First-principles data

According to r²SCAN, BaTeO4 (space group #14) (T = 300 K) has a frequency below which heat is carried in 100 nm grains (50%) of 55 cm-1 and a frequency below which heat is carried in 100 nm grains (90%) of 330 cm-1. At the r²SCAN level, Na2CuP (space group #63) (T = 300 K) shows a frequency below which heat is carried in 100 nm grains (50%) of 74 cm-1 and a frequency below which heat is carried in 100 nm grains (90%) of 162 cm-1. According to r²SCAN, Ca3RuO6 (space group #14) (T = 600 K) has a frequency below which heat is carried in 100 nm grains (50%) of 75 cm-1 and a frequency below which heat is carried in 100 nm grains (90%) of 302 cm-1. At the r2SCAN+rVV10 level, Rb2PdP2 (space group #63) (T = 300 K) shows a frequency below which heat is carried in 100 nm grains (50%) of 42 cm-1 and a frequency below which heat is carried in 100 nm grains (90%) of 129 cm-1. At the r2SCAN+U level, Sr2FeAsO6 (space group #225) (T = 300 K) shows a frequency below which heat is carried in 100 nm grains (50%) of 127 cm-1 and a frequency below which heat is carried in 100 nm grains (90%) of 288 cm-1. According to r²SCAN, X2-Sc2SiO5 (T = 600 K) has a frequency below which heat is carried in 100 nm grains (50%) of 79 cm-1 and a frequency below which heat is carried in 100 nm grains (90%) of 415 cm-1. According to r²SCAN, KCuF3 (space group P4/mbm) (at 300 K) has a frequency below which heat is carried in 100 nm grains (50%) of 87 cm-1 and a frequency below which heat is carried in 100 nm grains (90%) of 346 cm-1. At the r2SCAN+U level, Be3Mn4Ge3O12S (space group P-43n) (at 300 K) shows a frequency below which heat is carried in 100 nm grains (50%) of 69 cm-1 and a frequency below which heat is carried in 100 nm grains (90%) of 157 cm-1. At the r²SCAN level, EuSbO4 (space group #14) (T = 300 K) shows a frequency below which heat is carried in 100 nm grains (50%) of 76 cm-1 and a frequency below which heat is carried in 100 nm grains (90%) of 248 cm-1. According to r²SCAN, IrBiP (space group P21/c) (at 300 K) has a frequency below which heat is carried in 100 nm grains (50%) of 74 cm-1 and a frequency below which heat is carried in 100 nm grains (90%) of 126 cm-1. At the r2SCAN+rVV10 level, Lu2Se3 (space group Fddd) (at 300 K) shows a frequency below which heat is carried in 100 nm grains (50%) of 43 cm-1 and a frequency below which heat is carried in 100 nm grains (90%) of 93 cm-1. According to r2SCAN+U, langasite-type Sr3Fe3TaSi2O14 (T = 300 K) has a frequency below which heat is carried in 100 nm grains (50%) of 66 cm-1 and a frequency below which heat is carried in 100 nm grains (90%) of 317 cm-1.